First-principles data

* AlS (Pnnm): DFT (r2SCAN) nearest-neighbour Al–S distance 2.30 Å
* rhombohedral Ni₃RhS₆ (nickel rhodium sulfide) (R3): DFT (r2SCAN) unscreened plasma frequency 1.41 eV, √⟨v_F²⟩ 2.31 ×10⁵ m/s, interconnect figure of merit ρλ 64.5 ×10⁻¹⁶ Ω m², minimum plasma energy ħω_p 1.35 eV, plasma frequency along the direction where it is highest 1.51 eV, resistivity–mean free path product along the best axis 59.9 ×10⁻¹⁶ Ω m²